LAK on r²SCAN geometries predicts that an In atom (bonded to 5 O at 2.03 to 2.16 Å) in InGaZnO4 in a low-density amorphous state at 5.53 g/cm³ (quenched sample no. 8, free of defects) (remark: such values missed their lab check, which had only other elements; a learned potential made the glass; the sign means little, as η is near 1) has a ¹¹⁵In nuclear quadrupole coupling constant (C_Q) of -194 MHz.